Calculated properties

Q: What does DFT (r2SCAN) give for Ta5Al3C (P63/mcm)?
A: The temperature coefficient of resistance (TCR) at 300 K is 0.37 % per K, the electrical resistivity at 77 K is 7.7 uOhm cm, the 300 K resistivity of a 8 nm line along the most conductive of the three axes is 41 uOhm cm, the current-weighted average electron MFP ⟨ℓ⟩ at 300 K is 6.4 nm, the Drude lifetime τ_D at T = 300 K is 12 fs and the electron thermal conductivity k_e at 300 K (WF law) is 16 W/(m·K).

Q: What does DFT (r2SCAN) give for Ag7ScF12 (R-3)?
A: The vibrational Helmholtz energy A_vib at 50 K is 31 meV per atom, the vibrational Helmholtz energy A_vib at 100 K is 26 meV per atom, the vibrational Helmholtz energy A_vib at 200 K is 3 meV per atom, the vibrational Helmholtz energy A_vib at 298 K is -29 meV per atom, the vibrational Helmholtz energy A_vib at 600 K is -172 meV per atom and the vibrational Helmholtz energy A_vib at 1000 K is -421 meV per atom.

Q: What does HSE06+SOC give for holes in SrCaMg2Sn2 (P3m1)?
A: The Seebeck coefficient at 300 K and a carrier concentration of 1e+18 cm⁻³ is -24 μV K⁻¹, the Seebeck coefficient at 300 K and a carrier concentration of 1e+19 cm⁻³ is -24 μV K⁻¹, the Seebeck coefficient at 300 K and a carrier concentration of 1e+20 cm⁻³ is -20 μV K⁻¹ and the Seebeck coefficient at 300 K and a carrier concentration of 1e+21 cm⁻³ is 19 μV K⁻¹.

Task: estimate the DFT (r2SCAN) result for KPrF4 (Pnma) (calculated at 600 K).
Answer: grain-interior phonon thermal conductivity parallel to a at 100 nm grain size 1.2 W/(m·K), phonon thermal conductivity in the b direction inside one 100 nm grain 1.9 W/(m·K) and lattice thermal conductivity along the c axis within a single 100 nm grain 0.88 W/(m·K)

Task: estimate the DFT (r2SCAN) result for Y2Cu2O2TeSe (P4mm) (remark: signs depend on the cell's orientation).
Answer: piezoelectric strain coefficient d15 6.9 pC/N, piezoelectric strain coefficient d31 -0.4 pC/N and piezoelectric strain coefficient d33 2.2 pC/N

Task: estimate the DFT (r2SCAN) result for Ho2Te4O11 (C2/c).
Answer: rms atomic displacement of holmium per Cartesian direction at 0 K 0.032 Å, rms atomic displacement of tellurium per Cartesian direction at 0 K 0.034 Å and rms atomic displacement of oxygen per Cartesian direction at 0 K 0.060 Å

Q: What does HSE06+SOC give for holes in In2Te2S (I41md)?
A: The Seebeck coefficient at 900 K and a carrier concentration of 1e+18 cm⁻³ is 691 μV K⁻¹, the Seebeck coefficient at 900 K and a carrier concentration of 1e+19 cm⁻³ is 493 μV K⁻¹, the Seebeck coefficient at 900 K and a carrier concentration of 1e+20 cm⁻³ is 301 μV K⁻¹ and the Seebeck coefficient at 900 K and a carrier concentration of 1e+21 cm⁻³ is 120 μV K⁻¹.

Task: estimate the DFT (r2SCAN) result for cubic Ca2Si (remark: without LO-TO splitting).
Answer: highest Γ-point phonon frequency 227 cm⁻¹

Task: estimate the HSE06+SOC result for CB electrons in Ca3GaAs3 (Pnma).
Answer: Seebeck coefficient at 600 K and a carrier concentration of 1e+18 cm⁻³ -544 μV K⁻¹, Seebeck coefficient at 600 K and a carrier concentration of 1e+19 cm⁻³ -347 μV K⁻¹, Seebeck coefficient at 600 K and a carrier concentration of 1e+20 cm⁻³ -157 μV K⁻¹ and Seebeck coefficient at 600 K and a carrier concentration of 1e+21 cm⁻³ -32 μV K⁻¹

Q: What does r2SCAN+rVV10 give for In2Se3 (C2/m) (calculated at 300 K)?
A: The median mean free path (MFP) of heat-conducting phonons is 9.2 nm, the median v_g (heat carriers) is 1.8 km s⁻¹ and the κ-weighted median phonon relaxation time is 4.9 ps.

Task: estimate the HSE06+SOC result for CB electrons in tellurantimony (Sb2Te3).
Answer: Seebeck coefficient at 300 K and a carrier concentration of 1e+18 cm⁻³ -181 μV K⁻¹, Seebeck coefficient at 300 K and a carrier concentration of 1e+19 cm⁻³ -104 μV K⁻¹ and Seebeck coefficient at 300 K and a carrier concentration of 1e+20 cm⁻³ -54 μV K⁻¹

Task: estimate the DFT (r2SCAN) result for BaVS3 (Cmc21).
Answer: V–S nearest-neighbor distance 2.14 Å and Ba–S nearest-neighbor distance 3.27 Å

Task: estimate the DFT (r2SCAN) result for KCr3S5 (C2/m).
Answer: average vibrational frequency of the potassium atoms 108 cm⁻¹, average vibrational frequency of the chromium atoms 230 cm⁻¹ and average vibrational frequency of the sulfur atoms 263 cm⁻¹

Q: What does r2SCAN+U give for tetragonal Sr2NiMoO6 (calculated at 600 K)?
A: The a-axis phonon thermal conductivity κ_ph is 1.5 W/(m·K), the phonon thermal conductivity along b is 1.5 W/(m·K) and the κ_L along c is 1.8 W/(m·K).

Task: estimate the DFT (r2SCAN) result for stannite Cu2CdSnS4 (I-42m) (calculated at 300 K).
Answer: 50% quantile of the κ_L-weighted phonon frequency distribution 36 cm⁻¹ and 90% quantile of the κ_L-weighted phonon frequency distribution 79 cm⁻¹

In the lab, AlTi4N3 (P63/mmc) shows a highest zone-centre phonon of 596 cm⁻¹ (highest Raman-active mode, E1g, Raman spectroscopy).
Task: estimate the DFT (r2SCAN) result for AlTi4N3 MAX phase (remark: without LO-TO splitting).
Answer: highest Γ-point phonon frequency 612 cm⁻¹